DFT results

Calculations on Pt₂B (Fddd) with r²SCAN yield a states at Fermi level with spin-orbit coupling of 0.28 per eV per atom and a cohesive energy with spin-orbit coupling of 5.73 eV/atom.